DFT results

According to r2SCAN on r2SCAN+rVV10 geometries, a surface Hf atom (bonded to 4 O and 2 H, and to Si of the adsorbate; 0.8 Å below the adsorbate-free surface's top heavy atom) beside intact adsorbed trisilylamine on clean monoclinic HfO<sub>2</sub>(001) slab (areal coverage of 0.95 per square nanometer) (remark: the surface is metastable, as it has a lower form; at best metastable, as a reacted form is lower; a bond of the surface opens) has a Bader charge of Hf (ground state) of 2.45 e and a Bader charge of Hf (with the core hole, counting its charge) of 2.53 e.